Simulation summary

niobium in Im-3m, substitutional manganese dopant (MnNb) by PBEsol + defect scattering theory (remark: it's magnetic in only some functionals) -> dilute-limit defect resistivity per at.% 1.21 μΩ cm per at.%
bare TiN(100), inhibitor layer of butylamine (bound by BuNH2 → C4H10N* + ½ H2), 1.78 nm² cell by optB88-vdW//r2SCAN+rVV10 (remark: r2SCAN+rVV10 missed its lab check on layers' densities and losses; its electronic state is in doubt) -> differential reaction energy per molecule between coverages of 5.6 and 6.2 nm⁻² 0.07 eV